Simulation summary

We ran RPBE ΔSCF on r2SCAN+rVV10 geometries on a surface Ru atom (bonded to H, 6 Al and 4 Ru; level with the adsorbate-free surface's top heavy atom; one of 2 alike) beside reacted GeH4 (split into GeH2 (on Ru) and 2 × H (on Ru)) on bare RuAl(110) (coverage 1.00 per nm²) (remark: its lab check passed, but had no case like this; other products may be lower) and found that its ruthenium 3d5/2 core-electron binding energy shift (ΔCEBE) from the same level in the substrate is -0.03 eV.